DFT results

Crystal, Case, Theory, Remark, Gibbs energy of the product complex relative to the separated reactants (25 °C) [kJ/mol]
"Si-N bond breaking by acid hydrolysis (H3O⁺ in water, Si3N4 cluster model Si(NH2)3-NH2)", "6 further explicit waters, etchant at 1 mol/L, associative path", PBE0-D3(BJ)/SMD//B3LYP-D4, this method missed its lab check, -145.4
the aqueous cleavage of the Al-O bond of Al(OH)2(H2O)-OSi(OH)3 (a cluster model of a silicate of Al) by oxalic acid, "3 further explicit waters, etchant at 1 mol/L, a path on which the metal first binds the new group", LC-ωPBE-D3(BJ)/SMD//B3LYP-D4, "this method missed its lab check; includes the metal's uptake of water; the metal may hold too few waters; forms with a further bridge, which can be much lower, were left out", -66.3
aqueous Zr-O scission with HF2⁻ as the etching species (Zr(OH)3-OZr(OH)3 cluster for ZrO2), "3 further explicit waters, etchant at 1 mol/L, a path on which the metal first binds the new group", ωB97M-V/SMD//B3LYP-D4, "this method missed its lab check; includes the metal's uptake of water; the metal may hold too few waters; forms with a further bridge, which can be much lower, were left out", -136.6
aqueous-phase peracetic acid oxidation of the Si-Ge bond in a SiF3-Ge(SiH3)3 cluster representing SiGe, "3 further explicit waters, etchant at 1 mol/L, multistep oxidation", PBE0-D3(BJ)/SMD//B3LYP-D4, this method missed its lab check, -410.9
aqueous-phase scission of the silicon–oxygen bond in Si(OSiH3)3-OH (a molecular model for SiO2) by the F⁻ ion, "3 further explicit waters, etchant at 1 mol/L, associative path", r2SCAN-D4/SMD//B3LYP-D4, this method missed its lab check, 77.7
aqueous cleavage of the Si-O bond of Si(CH=CH2)(OH)2-OSiH3 (a cluster model of a low-k film or a silane's monolayer) by water (helped by H3PO4), "3 further explicit waters, etchant at 1 mol/L, associative path", LC-ωPBE-D3(BJ)/SMD//B3LYP-D4, this method missed its lab check, 34.2
"aqueous cleavage of the Sn-O bond of Sn(OH)3-OZn(OH)(H2O)2 (a cluster model of an oxide of In, Ga, Zn or Sn, such as IGZO or ITO) by H2O2 (keeping its O-O bond)", "3 further explicit waters, etchant at 1 mol/L, a path on which the metal first binds the new group", PBE0-D3(BJ)/SMD//B3LYP-D4, "this method missed its lab check; includes the metal's uptake of water; the metal may hold too few waters; forms with a further bridge, which can be much lower, were left out", -63.4
HF2⁻-mediated Sn–O bond breaking with NH4⁺ participation in the SnO2 model compound Sn(OH)3-OSn(OH)3 in water, "3 further explicit waters, etchant at 1 mol/L, its parts already together, a path on which the metal first binds the new group", r2SCAN-D4/SMD//B3LYP-D4, "this method missed its lab check; includes the metal's uptake of water; the metal may hold too few waters; forms with a further bridge, which can be much lower, were left out", -138.9
"InCl2(H2O)–SbH2 + H2O (aqueous In–Sb cleavage, InSb cluster model)", "3 further explicit waters, in pure water, hydrolysis", r2SCAN-D4/SMD//B3LYP-D4, this method missed its lab check; includes the metal's uptake of water; the metal may hold too few waters, 57.7
"Sn–N bond-breaking step in wet etching of surface-oxidized tin nitride by aqueous H2O2 (SnF3-NHSn(OH)3 cluster, no O–O scission)", "3 further explicit waters, etchant at 1 mol/L, a path on which the metal first binds the new group", ωB97M-V/C-PCM//B3LYP-D4, "this method missed its lab check; includes the metal's uptake of water; the metal may hold too few waters; forms with a further bridge, which can be much lower, were left out", -188.4
aqueous cleavage of the Si-As bond of SiF3-AsH2 (a cluster model of arsenic-doped silicon) by HF, "3 further explicit waters, etchant at 1 mol/L, associative path", LC-ωPBE-D3(BJ)/SMD//B3LYP-D4, this method missed its lab check; a structure keeps a stray imaginary mode, -68.5
the aqueous cleavage of the Ge-Ge bond of Ge(GeH3)(OH)F-GeH3 (a cluster model of germanium) by OH⁻, "3 further explicit waters, etchant at 1 mol/L, associative path", ωB97M-V/C-PCM//B3LYP-D4, this method missed its lab check, -35.8